Bis(ethylcyclopentadienyl)ruthenium adsorbed on a full inhibitor layer of pyridine (bound by pyridine → pyridine*; 2.5 per nm²), less one molecule per cell, on Ru(0001) (clean surface) (1.57 nm² supercell) was studied in optB88-vdW//r2SCAN+rVV10 (remark: not checked against measurements), where its molecular adsorption energy (negative if bound) equals -1.35 eV.

MoO2Cl2 adsorbed on a full inhibitor layer of butanal (bound by butanal → C4H7O* + ½ H2; 4.0 per nm²), less one molecule per cell, on W(110) (clean surface) (1.48 nm² supercell) was studied in r2SCAN+rVV10 (remark: not checked against measurements), where its molecular adsorption energy (negative if bound) equals -4.26 eV.

Trimethoxy(propyl)silane adsorbed on methyl-terminated amorphous SiO2 with residual OH (2.8 Si-CH3 and 1.4 OH per nm²), a model of SiOCH (1.45 nm² supercell) was studied in optB88-vdW//r2SCAN+rVV10 (remark: not checked against measurements; one patch of a glass that a learned potential made; the slab may have a lower form), where its molecular adsorption energy (negative if bound) equals -1.26 eV.

Within HSE06-D3(BJ)//r2SCAN+rVV10, HfCl4 adsorbed on a full inhibitor layer of hexafluoroacetylacetone (enol) (bound by Hhfac + NH2* → C5HO2F6* + NH3; 1.7 per nm²) on NH2/NH-terminated amorphous Si3N4 (4.3 NH2/nm², 4.3 NH/nm²) (1.16 nm² supercell) (remark: not checked against measurements; one patch of a glass that a learned potential made; the slab has a lower form) is found to have a molecular adsorption energy (negative if bound) of -0.83 eV.

Phenylphosphonic acid adsorbed on amorphous Al2O3 surface bearing 7.2 OH groups per nm² (1.11 nm² supercell) was studied in optB88-vdW//r2SCAN+rVV10 (remark: not checked against measurements; includes a surface proton's move; one patch of a glass that a learned potential made; the slab has a lower form), where its molecular adsorption energy (negative if bound) equals -2.46 eV.

Mo(CO)6 adsorbed on a full inhibitor layer of 1,2,4-triazole (bound by triazole → C2H3N3*; 2.6 per nm²) on bare Mo(110) (1.54 nm² cell) was studied in r2SCAN+rVV10 (remark: not checked against measurements), where its molecular adsorption energy (negative if bound) equals -0.63 eV.

Within optB88-vdW//r2SCAN+rVV10, HfI4 adsorbed on a full inhibitor layer of bis(dimethylamino)dimethylsilane (bound by SiMe2(NMe2)2 + H* → SiC4H12N* + C2H7N; 1.7 per nm²) on amorphous HfO2 with 6.7 OH per nm² (1.19 nm² cell) (remark: not checked against measurements; one patch of a glass that a learned potential made) is found to have a molecular adsorption energy (negative if bound) of -0.78 eV.